Calculated properties

formula & symmetry & case & theory & remark & result \\
\hline
reaction SiH2I2* → SiH2I* + I* on Si-terminated PtSi(011) (axes b < a < c) precovered with 17.7 Pt per nm² & - & A = 1.58 nm² & harmonic transition-state theory on optB88-vdW//rev-vdW-DF2 & the same calculation in rev-vdW-DF2 missed its lab check on clean surfaces' barriers; the surface itself rearranges; an adsorbed state may be short-lived; the saddle is mainly another motion than the bond's breaking; further bonds break past the saddle & log10 of the reverse rate constant in s⁻¹ at 300 °C, per site at unit coverages -0.7 \\
theta-Al2O3 & - & silicon-gallium pair (Si_Al–Ga_Al), charge 0, spin 1/2, on the Al site with 4 O at a mean 1.77 Å and the Al site with 4 O at a mean 1.77 Å, about C1 symmetry, nucleus: O with 1 Si at 1.68 Å and 2 Al at 1.90 to 1.95 Å, 1.68 Å from the atom with the most spin & HSE06 & this charge is never the stable one & ¹⁷O hyperfine coupling (Axx + Ayy + Azz)/3 -88.9 MHz; ¹⁷O dipolar hyperfine coupling T (A∥ = a_iso + 2T) -7.10 MHz; N↑ − N↓ in the atom's Voronoi cell 0.061 electrons; l = 0 projected spin population in the atom's PAW sphere 0.009 electrons; p-projected spin magnetization within the atom's PAW sphere 0.030 electrons \\
Si-substituted AlSb (F-43m, Al-site dopant fraction 6.25%, dopant concentration 1.1×10²¹ cm⁻³) & - & periodic doping, neutral charge state, lattice vectors held at pristine r2SCAN+rVV10 values, SOC off & HSE06 on r2SCAN geometries & not checked against measurements; its carriers are neither clearly free nor bound & change in VBM energy due to doping, with the host atom cores as reference -0.046 eV; retained spectral weight at the valence band maximum (VBM) 99 %; VBM weight on Si 0.7 % \\
bare Rh(111) & - & ordered monolayer of the carboxylic acid C7H5F9O2 (R-COOH → RCOO* + ½ H2, R = 1H,1H,2H,2H-perfluorohexyl), 2.3 molecules per nm², 1 per cell & optB88-vdW on rev-vdW-DF2 geometries & not checked against measurements; noisy by about 0.05 eV & substrate work function before coating 5.46 eV \\
Al diffusion along the Rh(111)/N-terminated TiN(111) coincidence interface & - & commensurate 16:13 interface supercell, rotated 13.9°, TiN strained -0.4%/-0.4% & r2SCAN & this method missed its lab check; an idealized interface & activation enthalpy of diffusion in the [-101] direction, including any defect formation enthalpy 1.89 eV; activation enthalpy of diffusion in the [1-21] direction, including any defect formation enthalpy 1.89 eV; change in diffusion activation energy from bulk to boundary (direction of lowest activation energy) -1.57 eV; Qgb,min − Q_bulk + E_seg -1.84 eV \\
H-Si(100) surface (2×1, 1 H on each dimer atom) & - & etch step (*Si)SiI3 → *SiI + SiI2(g) (SiI2 leaving; once the site has reacted with 2 HI), in-plane cell area of 1.18 nm² & r2SCAN+rVV10 & this method missed its lab check on barriers & energy barrier 1.29 eV; overall reaction barrier, taken as the greatest climb from any state to a later one on the energy profile including desorption 1.52 eV \\
hydroxylated monoclinic ZrO2 (-111) facet with 4.5 μ-OH groups per nm² & - & C atom (in C3H9NOZr; bonded to 3 H and C) of the adsorbed product of the step (O)2Zr(NEtMe)2* + H2O → (O)2Zr(NEtMe)(OH)* + HNEtMe (earlier: Zr(NEtMe)4 binds at O-H and loses NEtMe as HNEtMe, then the grafted group loses NEtMe as HNEtMe to another O-H), 0.75 nm⁻² coverage & PBEsol ΔSCF on r2SCAN+rVV10 geometries & not checked against measurements; the product may have lower forms & ΔEB(C 1s) versus C bonded to 3 H and C in Zr(NMeEt)4 vapour -0.60 eV \\
gaseous tert-butylamine (tBuNH2) & - & C atom (bonded to N and 3 C), isolated molecule & CCSD(T) with a fixed core hole on r2SCAN+rVV10 geometries & - & XPS chemical shift of C 1s vs. C bonded to 4 H in CH4(g) 0.52 eV \\
hydroxylated α-cristobalite SiO2(101) (single silanols, 4.9 OH/nm²) & - & band of the Si-O stretch of OH bonded to Hf and Si (one mode per cell) at the reacting site after the step O-H* + HfCp(NMe2)3 → O-Hf(NMe2)3* + CpH, simulation cell of 1.6 nm² & rev-vdW-DF2 & such values missed their lab check in r2SCAN+rVV10; the product may have lower forms & harmonic frequency ω 839 1/cm \\
2H-MoTe2 (P63/mmc) substitutionally doped with antimony to 5.4×10²⁰ cm⁻³ (2.08% of the tellurium sites) & - & bulk layered material, ordered neutral dopants, lattice constants fixed at pristine r2SCAN+rVV10 values, SOC neglected & HSE06 on r2SCAN+rVV10 geometries & not checked against measurements & number of free holes contributed by each dopant atom 1; calculated energy gap of the pure host crystal 1.180 eV \\
the reaction Al(CH3CH(CH2)CH3)3* → Al(CH3CH(CH2)CH3)2* + CH3CH(CH2)CH3* on Al/Sc-terminated Al3Sc(111) precovered with 6.9 Br per nm² & - & 2.03 nm² cell & RPBE//rev-vdW-DF2 & - & saddle-point energy with respect to the gaseous reactant 2.30 eV \\
Y-doped antipolar orthorhombic Pbca HfO2 with 6.25% Y on the cation sites and 1.56% charge-compensating O vacancies on the O sites & - & in-plane lattice fixed to the polar phase's (111) plane at -3% biaxial strain, most stable orientation of this phase, one Hf30Y2O63 special quasirandom structure & LDA & not checked against measurements & shortest axis of the pseudocubic unit cell 4.933 Å; intermediate pseudocubic lattice constant 4.974 Å; long-axis lattice parameter of the pseudocubic cell 5.118 Å \\
second intermediate in the aqueous cleavage of the B-O bond of B(OH)2-OSi(OH)3 (a cluster model of borosilicate glass) by water & - & 6 further explicit waters, in pure water, associative path; at this point: adduct & B3LYP-D4/C-PCM & - & d(B–O) for the bond to the leaving group 1.471 Å \\
reaction of adsorbed Mo(NH)F with adsorbed H to produce adsorbed Mo(NH) and HF on the Mo/N-terminated (001) surface of β-Mo2N & - & - & harmonic transition-state theory on optB88-vdW//rev-vdW-DF2 & the same calculation in rev-vdW-DF2 missed its lab check on barriers & base-10 logarithm of the per-site forward rate constant in s⁻¹ at 200 °C and unit coverages -15.3; base-10 logarithm of the per-site forward rate constant in s⁻¹ at 300 °C and unit coverages -10.2; base-10 logarithm of the per-site forward rate constant in s⁻¹ at 400 °C and unit coverages -6.6 \\
SiO2 on strained Si0.75Ge0.25(110), lattice-matched in-plane to Si & - & Si dangling bond (backed by three Si, a centre of the Pb family) with Sb in place of the Si near the interface, within Si0.75Ge0.25, 0.8 Å from interface no. 2 & HSE06 & one site in one model & net magnetic moment (spin only) in charge state 0 0.00 μ_B; shortest bond length of the Sb atom, to Si, charge state 0 2.556 Å; Q(Sb) from IAO analysis, charge state 0 0.07 e \\
HfO2 & #29 & strontium-fluorine pair (Sr_Hf–F_O), charge 0, spin 1/2, on the O site with 3 Hf at a mean 2.10 Å, about C1 symmetry, nucleus: F with 2 Hf at 2.09 to 2.18 Å and 1 Sr at 2.44 Å, part of the defect, 3.4 Å from the atom with the most spin & HSE06 & this charge is never the stable one; the electron may be partly the host's own & N↑ − N↓ in the atom's Voronoi cell 0.000 electrons \\
C on O's site with added H near the interface of amorphous HfO2 on amorphous In3GaZn2O8 & - & 0.5 Å into the amorphous In3GaZn2O8 from interface 1 & r2SCAN & one site in one model; the defect moves or rebonds away from this site; the passivant doesn't stay bonded at the defect; not checked against measurements & Eb (positive if bound) vs. interstitial H 6.3 Å into amorphous In3GaZn2O8, EF at the valence band maximum of amorphous In3GaZn2O8 -0.51 eV; Eb (positive if bound) vs. interstitial H 6.3 Å into amorphous In3GaZn2O8, EF at mid-gap of amorphous In3GaZn2O8 -0.51 eV; hydrogen binding energy with respect to interstitial H 6.3 Å into amorphous In3GaZn2O8 (positive = bound), Fermi level at the conduction-band minimum of amorphous In3GaZn2O8 -0.51 eV \\
splitting of chemisorbed Ti(CH3)Cl3 into adsorbed Ti(CH2)Cl3 and a hydrogen adatom on Al-terminated Al3Ti(110) & - & - & rev-vdW-DF2 & - & breaking C-H bond distance at the TS 1.75 Å; absolute value of the transition-state imaginary frequency, frozen slab 1034 1/cm; net adsorbate charge at the transition state from Bader analysis -2.40 e; ZPVE correction to the forward barrier height -0.17 eV \\
Hf2=O• dangling bond near the a-HfO2/1L WSe2 interface & - & 1.2 Å into the amorphous HfO2 from interface 2, total charge 0, reaction: O-H + H′2 → O-H′ + HH′ & r2SCAN+rVV10 & one path at one site in one model; an end point may not be fully relaxed; not checked against measurements & initial-state energy EIS referenced to the isolated neutral passivated dangling bond and H2(g) 0.20 eV; product-state energy referenced to the isolated neutral passivated defect and gaseous H2 0.20 eV \\
WSi2 & #139 & germanium impurity atoms dissolved, chemical-potential range limited by precipitation of the pure elements or by vacancies forming spontaneously, without other compounds as competing phases & r2SCAN & not checked against measurements; may not be converged with the cell's size; this route is in doubt & W-rich equilibrium activation enthalpy of interstitial diffusion, with its most stable site as the zero of energy 9.21 eV; Si-rich equilibrium activation enthalpy of interstitial diffusion, with its most stable site as the zero of energy 8.74 eV \\
Fe monomer at an A step (square microfacet) on Ni(111) & - & - & r2SCAN+rVV10 & - & E_step − E_terrace (adatom at the lower step edge) -0.943 eV \\
zircon-type HfSiO4 & - & nitrogen interstitial & HSE06 & this charge state isn't settled & minimum N–O interatomic distance in charge state +3 1.25 Å; minimum N–O interatomic distance in charge state 0 1.35 Å; minimum N–O interatomic distance in charge state -1 1.49 Å; minimum N–Si interatomic distance in charge state -3 1.81 Å \\
NbN & P-6m2 & Ga migration by the vacancy mechanism, on N's site, paired with a vacancy of N & r2SCAN & not checked against measurements; activation energies built on it missed their lab check & activation energy for migration within the (001) plane 3.50 eV; upper limit on the migration energy for diffusion in all three dimensions 5.68 eV; maximum saddle-point energy of the dopant-moving jumps, with the lowest dopant–vacancy pair as zero 1.69 eV \\
zinc-blende AlAs & F-43m & vacancy of Al, net spin 3 μB at charge 0 and 2 μB at charge -1 & HSE06 & the spin is unsure; the carrier changes its orbital on the way; from an extrapolated curve; such barriers missed their lab check, and real ones can be far lower & Eb,n (classical, CC diagram, q = 0 before capture) 0.93 eV; classical hole-capture energy barrier from the crossing of the configuration-coordinate curves, initial charge -1 0.29 eV \\